Simulation summary

1. SrPdIrO6 (P-31c), at 300 K: r2SCAN meta-GGA wavenumber below which modes carry 50% of the heat in a polycrystal with 100 nm grains 72 cm^-1, wavenumber below which modes carry 90% of the heat in a polycrystal with 100 nm grains 197 cm^-1
2. tetragonal Ba4Bi2O (I4mm), at 300 K: r²SCAN+rVV10 wavenumber below which modes carry 50% of the heat in a polycrystal with 100 nm grains 41 cm^-1, wavenumber below which modes carry 90% of the heat in a polycrystal with 100 nm grains 115 cm^-1
3. monoclinic InAl2As3 (Cc), at 300 K: r²SCAN+rVV10 wavenumber below which modes carry 50% of the heat in a polycrystal with 100 nm grains 65 cm^-1, wavenumber below which modes carry 90% of the heat in a polycrystal with 100 nm grains 163 cm^-1
4. trigonal CaSbAsO6 (P-31c), at 300 K: r2SCAN meta-GGA wavenumber below which modes carry 50% of the heat in a polycrystal with 100 nm grains 105 cm^-1, wavenumber below which modes carry 90% of the heat in a polycrystal with 100 nm grains 255 cm^-1